Calculated properties

formula & system & functional & remark & Ga 2p core-level binding energy shift relative to the Ga average in the defect-free film [eV] \\
\hline
amorphous oxide of In and Ga in the atomic ratio 1:2 & Ga atom (neighbours O at 1.83, 1.98, 2.10 and 2.21 Å; H at 1.56 Å; nearest metal Ga at 2.95 Å; 1.56 Å from the defect) at an O vacancy holding two H (charge 0; as two H on metals; the missing O was bonded to 3 Ga; nearest metals Ga at 1.9 Å, Ga at 2.3 Å, Ga at 2.4 Å, Ga at 2.9 Å and Ga at 3.0 Å) & r2SCAN ΔSCF & not checked against measurements; a learned potential made the glass & -0.21 \\